First-principles data

Task: estimate the r2SCAN result for cubic TaTlO₃ (space group Pm-3m, no. 221).
Answer: bulk modulus 209 GPa

Task: estimate the r2SCAN result for orthorhombic Y₃Ge₂Te (space group Pmmn, no. 59).
Answer: bulk modulus 70 GPa

Task: estimate the r2SCAN result for triclinic Mg₅Ba₅Li₄K₆H₃₀ (space group P1, no. 1).
Answer: bulk modulus 28 GPa

Task: estimate the r2SCAN result for BaPbHfTiO6 (space group R3m).
Answer: bulk modulus 139 GPa